{"compound": "orthorhombic NiGe", "space_group": "Pnma", "system": "(010) surface, 3.4 Å film", "method": "PET-OMat-S (machine-learned potential)", "surface energy σ [J/m²]": 1.09}
{"compound": "monoclinic Ru-Ga-Bi compound Ru2GaBi", "space_group": "P21, #4", "system": "(001) surface, thickness t = 10.1 Å", "method": "PET-OMat-S (machine-learned potential)", "surface energy σ [J/m²]": 0.67}
{"compound": "HfWO4", "space_group": "P21", "system": "(100) surface, 9.8 Å film", "method": "PW91", "remark": "doubtful: it includes the strain energy of another functional's geometry", "surface energy σ [J/m²]": 1.32}
{"compound": "rhombohedral yttrium scandium gallium nitride (Y2ScGaN4)", "space_group": "R3m, #160", "system": "(11-20) surface, thickness t = 4.9 Å", "method": "PET-OMAD-S (machine-learned potential)", "surface energy σ [J/m²]": 2.31}
{"compound": "cubic GaN", "system": "(110) surface, thickness t = 6.4 Å", "method": "DFT-PBEsol", "surface energy σ [J/m²]": 1.92}
{"compound": "orthorhombic Ru-Ni-Al compound Ru2NiAl3", "space_group": "Cmmm, #65", "system": "(010) surface, thickness t = 6.2 Å", "method": "DFT-PBE", "remark": "doubtful: it includes the strain energy of another functional's geometry", "surface energy σ [J/m²]": 2.17}
{"compound": "tetragonal platinum nickel germanide (PtNiGe)", "space_group": "I-4m2, #119", "system": "(100) surface, thickness t = 5.8 Å", "method": "DFT-PBEsol", "remark": "doubtful: it includes the strain energy of another functional's geometry", "surface energy σ [J/m²]": 1.61}
{"compound": "rock-salt YbS", "space_group": "Fm-3m", "system": "(001) surface, 8.5 Å film", "method": "SCAN", "remark": "doubtful: it includes the strain energy of another functional's geometry", "surface energy σ [J/m²]": 0.64}
{"compound": "monoclinic tantalum niobium carbide (TaNbC2)", "space_group": "C2/m, #12", "system": "(100) surface, thickness t = 11.1 Å", "method": "PET-OMAD-S (machine-learned potential)", "surface energy σ [J/m²]": 3.33}
{"compound": "monoclinic Bi3SbSe3Te3", "space_group": "Cm, #8", "system": "(010) surface, thickness t = 4.2 Å", "method": "PET-OMAD-S (machine-learned potential)", "surface energy σ [J/m²]": 0.29}
{"compound": "alpha-Ti", "space_group": "P63/mmc, #194", "system": "(0001) surface, thickness t = 4.6 Å", "method": "MACE-MPA-0 (machine-learned potential)", "surface energy σ [J/m²]": 1.77, "experimental value": "Ti (P63/mmc): mean surface energy = 1.7 J/m²"}
{"compound": "rhombohedral CsKPtCl3Br3", "space_group": "R3m, #160", "system": "(11-20) surface, thickness t = 7.5 Å", "method": "DFT-PBE", "surface energy σ [J/m²]": 0.07}
{"compound": "CrB-type CaSi", "space_group": "Cmcm", "system": "(100) surface, 4.5 Å film", "method": "DFT-r2SCAN", "remark": "doubtful: it includes the strain energy of another functional's geometry", "surface energy σ [J/m²]": 1.10}
{"compound": "rhombohedral cadmium mercury telluride (CdHgTe2)", "space_group": "R3m, #160", "system": "(11-20) surface, thickness t = 4.6 Å", "method": "WC", "remark": "doubtful: it includes the strain energy of another functional's geometry", "surface energy σ [J/m²]": 0.25}
{"compound": "trigonal In2AlPAs2", "space_group": "P3m1, #156", "system": "(11-20) surface, thickness t = 8.4 Å", "method": "DFT-PBE", "surface energy σ [J/m²]": 0.54}
{"compound": "delta′-Ti2N", "space_group": "I41/amd", "system": "(001) surface, 4.4 Å film", "method": "DFT-r2SCAN", "remark": "doubtful: it includes the strain energy of another functional's geometry", "surface energy σ [J/m²]": 1.83}
{"compound": "zinc-blende GaSb", "space_group": "F-43m", "system": "(110) surface, 17.3 Å film", "method": "DFT-r2SCAN", "remark": "doubtful: it includes the strain energy of another functional's geometry", "surface energy σ [J/m²]": 0.57}
{"compound": "orthorhombic NaLiH4N2", "space_group": "Fdd2, #43", "system": "(010) surface, thickness t = 6.3 Å", "method": "DFT-PBE", "remark": "doubtful: it includes the strain energy of another functional's geometry", "surface energy σ [J/m²]": 0.17}
{"compound": "trigonal PtSTe", "space_group": "P3m1, #156", "system": "(11-20) surface, thickness t = 3.8 Å", "method": "DFT-PBE", "surface energy σ [J/m²]": 0.36}
{"compound": "rhombohedral Al2CS", "space_group": "R3m, #160", "system": "(11-20) surface, thickness t = 5.1 Å", "method": "DFT-PBEsol", "surface energy σ [J/m²]": 0.97}
{"compound": "gamma-TiCu", "system": "(110) surface, thickness t = 8.8 Å", "method": "DFT-PBE", "surface energy σ [J/m²]": 1.81}
{"compound": "monoclinic Ge2STe", "space_group": "Cm, #8", "system": "(010) surface, thickness t = 8.1 Å", "method": "revPBE", "remark": "doubtful: it includes the strain energy of another functional's geometry", "surface energy σ [J/m²]": 0.11}
{"compound": "hexagonal palladium selenide (PdSe)", "space_group": "P63/mmc, #194", "system": "(11-20) surface, thickness t = 3.8 Å", "method": "DFT-PBEsol", "surface energy σ [J/m²]": 0.55}
{"compound": "tetragonal Tl2CdGeTe4", "space_group": "I-42m, #121", "system": "(100) surface, thickness t = 4.2 Å", "method": "MACE-MPA-0 (machine-learned potential)", "surface energy σ [J/m²]": 0.10}